Calculated properties

With r2SCAN, we obtain for CsNaF2 (Pnma) an electronic permittivity by r2SCAN of 2.23.
With r2SCAN, we obtain for ZnPtTeO₆ (P312) an electronic permittivity by r2SCAN of 5.25.
Calculations on LiAlSn2F12 (R-3) with r2SCAN yield an electronic permittivity by r2SCAN of 2.12.
With r2SCAN, we obtain for orthorhombic silicon disulfide (Ibam) an electronic permittivity by r2SCAN of 3.93.
With r2SCAN, we obtain for Ba₇Sr₆Hg(O₂)₁₄ (P1̄) an electronic permittivity by r2SCAN of 3.42.
Calculations on Li6LaSb3 (R-3m) with r2SCAN yield an electronic permittivity by r2SCAN of 11.41.
With r2SCAN, we obtain for MgGeP2 (I-42d) an electronic permittivity by r2SCAN of 8.39.
Calculations on Cs₄Li₄Cu₂Ga₂Se₅S₃ (P1) with r2SCAN yield an electronic permittivity by r2SCAN of 4.61.
Calculations on Ba₃AlHO₄ (Pnma) with r2SCAN yield an electronic permittivity by r2SCAN of 3.70.
With r2SCAN, we obtain for Na2PtSe2 (Cmc21) an electronic permittivity by r2SCAN of 6.69.
Calculations on AgBeAuO4 (Cmme) with r2SCAN yield an electronic permittivity by r2SCAN of 8.17.
With r2SCAN, we obtain for Cd₄SeS₃ (I4/mmm) an electronic permittivity by r2SCAN of 8.21.
Calculations on potassium hexafluoroarsenate (R3̄) with r2SCAN yield an electronic permittivity by r2SCAN of 1.97.
Calculations on AlP (P6cc) with r2SCAN yield an electronic permittivity by r2SCAN of 6.22. In the lab, AlP (F-43m) shows an electronic permittivity of 7.54.
With r2SCAN, we obtain for MgZn3Se4 (P-43m) an electronic permittivity by r2SCAN of 5.77.
Calculations on Cd3I5 (P3m1) with r2SCAN yield an electronic permittivity by r2SCAN of 4.91.
With r2SCAN, we obtain for Zr(TeO3)2 (P21/c) an electronic permittivity by r2SCAN of 4.38.
Calculations on Lu₂Zr₃S₉ (R3̄m) with r2SCAN yield an electronic permittivity by r2SCAN of 7.02.
With r2SCAN, we obtain for c-Zr3N4 (I-43d) an electronic permittivity by r2SCAN of 11.23.
With r2SCAN, we obtain for fluor-topaz (Al₂SiO₄F₂) an electronic permittivity by r2SCAN of 2.58.
Calculations on BiAlWO₆ (P3) with r2SCAN yield an electronic permittivity by r2SCAN of 4.99.
Calculations on YIn₃Se₆ (R3) with r2SCAN yield an electronic permittivity by r2SCAN of 9.50.
With r2SCAN, we obtain for In₂AlP₃ (Imm2) an electronic permittivity by r2SCAN of 8.70.
With r2SCAN, we obtain for Si₇C₇H₉ (C2/m) an electronic permittivity by r2SCAN of 4.16.
Calculations on NdAuS₂ (R3̄m) with r2SCAN yield an electronic permittivity by r2SCAN of 5.57.
Calculations on ZnBeO2 (I-42d) with r2SCAN yield an electronic permittivity by r2SCAN of 3.58.
With r2SCAN, we obtain for HgBe₂Te₃ (Cc) an electronic permittivity by r2SCAN of 8.54.
With r2SCAN, we obtain for Mg2CdO3 (P-3m1) an electronic permittivity by r2SCAN of 3.76.
With r2SCAN, we obtain for RbTaSe2 (P63/mmc) an electronic permittivity by r2SCAN of 10.82.
With r2SCAN, we obtain for HgZn₂Si₃As₆ (Pna2₁) an electronic permittivity by r2SCAN of 11.82.
Calculations on BaAg₂SiSe₂S₂ (C2) with r2SCAN yield an electronic permittivity by r2SCAN of 5.99.
With r2SCAN, we obtain for rubidium dititanate (P4̄3m) an electronic permittivity by r2SCAN of 2.64.